Simulation summary

With the study of adsorption in the RPA (on RPBE's orbitals and structures), we obtain for the (111) face of Co (space group Fm-3m) (sites: 2) a RPA energy of atop CO relative to its most stable non-atop site of -0.25 eV.